First-principles data

DFT-r2SCAN predicts that Na₃O(NO₂) (I4cm) has an in-plane (ab) hole effective mass of 6.0 mₑ and a hole effective mass along the c axis of 7.7 mₑ.